Calculated properties

1. AgCuTa2O6 (R32): MACE-MPA-0 (machine-learned potential) ΔEf -2.13 eV per atom
2. orthorhombic Ta2ReMoS8 (Pmm2): DFT-LDA ΔEf -1.08 eV per atom
3. rhombohedral Ga7N6As (R3m): PET-OMAD-S (machine-learned potential) ΔEf -0.43 eV per atom
4. Pt2Pd3Ge2Sn3 (P3m1): optB86b-vdW (remark: doubtful: it includes the strain energy of another functional's geometry) ΔEf -0.19 eV per atom
5. PtPb4C4Sn (P3m1): r2SCAN meta-GGA ΔEf 1.07 eV per atom
6. monoclinic HfTi5C3N3 (Cm): PET-MAD-S 1.6 (machine-learned potential) ΔEf -1.56 eV per atom
7. monoclinic CuScSi2O6 (C2/c): DFT (PBEsol) ΔEf -2.60 eV per atom
8. ZrSnS3Se (P3m1): rev-vdW-DF2 ΔEf -1.03 eV per atom
9. TiNbCrN3 (P-3m1), P-3m1 order with 33% unlike pairs: PET-OMat-S (machine-learned potential) ΔEf -1.05 eV per atom
10. Rb2LiBiCl6 (P4/mmm): DFT (PBE) ΔEf -1.54 eV per atom
11. monoclinic Sn4S5SeTe2 (Cm): PET-OMAD-S (machine-learned potential) ΔEf -0.32 eV per atom
12. monoclinic Sr4ScNbO8 (C2/m): DFT (PBEsol) (remark: doubtful: it includes the strain energy of another functional's geometry) ΔEf -3.06 eV per atom
13. trigonal ZnSnSSe (P3m1): DFT (PBEsol) ΔEf -0.46 eV per atom
14. trigonal In2GaP2Sb (P3m1): r2SCAN meta-GGA ΔEf -0.33 eV per atom
15. LaScAl2O6 (R32): DFT (PBE) ΔEf -3.20 eV per atom
16. rhombohedral Pb7S6Se (R3m): WC (remark: doubtful: it includes the strain energy of another functional's geometry) ΔEf -0.32 eV per atom